Compound, Symmetry, Theory, Result
Mg2Sc2O5, C2/c, r2SCAN, volume 10.6 Å³/atom
ordered Hg0.25Zn0.75, P63/mmc, r2SCAN, energy of formation 0.09 eV/atom
Rh2SiAs, Pmn21, r2SCAN, density 8.72 g/cm³; energy above competing phases 40 meV/atom; cohesive energy 5.31 eV/atom; states at Fermi level 0.15 per eV per atom
Y2Te3, C2/m, r2SCAN+D4, bulk modulus 24 GPa